- B4La2Rh5 (space group Fmmm, no. 69): DFT (PBEsol) density of states N(E) averaged over approximately EF ± 0.4 eV 0.344 states/eV per atom
- Au4In3Sb (space group I4/mmm, no. 139): r²SCAN+SOC (remark: doubtful) density of states N(E) averaged over approximately EF ± 0.4 eV 0.325 states/eV per atom
- ordered HfS0.5Se1.5 (space group Pmn2_1, no. 31), freestanding sheet, 2 layers: rVV10 cleaving energy 0.37 J/m²
- Ga2TiZr2 (space group P4/mbm, no. 127), (1 0 1) facet, 8.3 Å film: DFT (PBEsol) magnetization M 0.05 μB/atom
- Al4CuRu (space group I4/mmm, no. 139), Co incorporated on the Ru sublattice, 1 in 4: DFT (r2SCAN) lattice parameter along the a axis 5.990 angstrom, lattice parameter c 5.392 angstrom, mean dopant-site bond length (CN = 10) 2.507 angstrom, relative variation of the volume per atom -1.663 %
- CoMn4Te6 (space group R-3, no. 148): DFT (r2SCAN) (remark: doubtful: the reference from which the result counts may be unsound) formation energy referenced to the R-3 phases of Co5Te6 and Mn5Te6 5.572 meV atom⁻¹
- Au5Ga2PbSn (space group Cm, no. 8): hybrid DFT (HSE06) calculated electronic band gap 0.00 eV
- CdHg3Zn4Te8 (space group Pmm2), neutral Te vacancy (next to 4 Zn), 32-atom cell: r²SCAN0 calculated widest gap in the density of states around EF 2.140 eV, calculated energy separation between the highest filled and lowest empty states 2.140 eV
- Cs3NaTe4 (space group Immm), (010) surface, 9.7 Å film: r²SCAN+D3(BJ) (remark: doubtful: it includes the strain energy of another functional's geometry) surface energy γ 0.39 J/m²
- Mn3N2 (space group R-3c, no. 167), (0001) facet, 9.1 Å film: PBEsol+DMFT maximum dynamically screened moment of a d shell in the paramagnetic state 4.033 Bohr magnetons, instantaneous d-shell moment (maximum over sites) 4.168 Bohr magnetons
- double perovskite La2NiO6Ti, (0 1 0) facet, 8.3 Å film: WC magnetization M 0.20 μB/atom
- C5HfTa4 (space group I4/m, no. 87), (1 0 0) facet, 10.6 Å film: hybrid DFT (HSE06) (remark: doubtful) WF 3.71 eV
- CV2 (space group P-3m1, no. 164), Cd incorporated on the vanadium sublattice, 1 in 18: r²SCAN+SOC density of states N(E) averaged over approximately EF ± 0.4 eV 0.525 states/eV per atom
- Nb2TiC3 (space group C2/m), neutral Nb vacancy (site 3 of 3), 36-atom cell: DFT (r2SCAN) mean outward relaxation of the nearest neighbours around the defect 0.057 angstrom, maximum host-atom displacement 0.111 angstrom
- Sc3Co2Zn (space group P4/mmm), (110) surface, 8.7 Å film: DFT (PBEsol) surface energy γ 1.61 J/m²
- HfTa2Nb2C5 (space group C2/m), (010) surface, 9.0 Å film: hybrid DFT (HSE06) density of states N(E) averaged over approximately EF ± 0.2 eV 0.256 states/eV per atom
- YNbN2O (space group Pmc21): DFT (r2SCAN) calculated electronic band gap 2.45 eV
- CuAg5Al9 (space group C2): PET-OMAD-S (machine-learned potential) shear modulus (VRH average) 34.72 GPa, Hill-averaged Young's modulus 93.14 GPa, highest Γ-point phonon frequency of the simulation cell 315.2 1/cm, formation energy referenced to the Immm phases of Ag2Al3 and Cu2Al3 9.049 meV atom⁻¹, Poisson's ratio (Voigt–Reuss–Hill average) 0.341, aggregate compressional wave velocity VP 4.928 km s⁻¹
- ordered W0.5Mo0.5S0.5Te1.5 (space group P2_1/m, no. 11): r²SCAN+rVV10 E_onset (α = 10 μm⁻¹) 1.450 eV, reflectance R at λ = 589 nm 44.32 %, index of refraction at 589 nm 4.536, Im(ñ) at 589 nm 1.393, index of refraction at 193 nm 1.469, Im(ñ) at 193 nm 1.967
- h-InO3Y, Ni incorporated on the In sublattice, 1 in 6: hybrid DFT (HSE06) calculated energy separation between the highest filled and lowest empty states 2.336 eV, net spin magnetic moment per cell 3 Bohr magnetons, largest atomic spin magnetic moment 2.063 Bohr magnetons
- CaCuPdZn (space group R3m, no. 160): r²SCAN+D3(BJ) atomic volume 18.9 Å3/atom
- Co2MnTa (space group Fm-3m, no. 225), (1 1 0) facet, 6.2 Å film: DFT (PBEsol) WF 4.65 eV
- O3PtSr (space group Cmcm, no. 63): B1WC calculated widest gap in the density of states around EF 2.542 eV, calculated energy separation between the highest filled and lowest empty states 2.542 eV
- Al8FeOs2Ru (space group Pm, no. 6): hybrid DFT (HSE06) (remark: doubtful: it includes the strain energy of another functional's geometry) formation energy referenced to the Pmc21 phases of OsRuAl4 and FeOsAl4 -7.038 meV atom⁻¹